crystal  space group  system  theory  remark  top zone-centre optical mode [cm⁻¹]
ScCu2InO4  P-3m1  -  PBE+U+D3(BJ)-ATM  without LO-TO splitting  707
cubic Ag₂Mg  Fd3̄m, #227  -  vdW-DF  without LO-TO splitting  246
cubic O₆Pb₂SnTi  Fm3̄m, #225  constrained to the Ba₂TiSnO₆ lattice  GGA-PBEsol  without LO-TO splitting  741
alpha-magnesium chloride  -  (0001) plane strained biaxially by +3%, remaining dimensions unchanged  PBE+D3(BJ)  without LO-TO splitting  322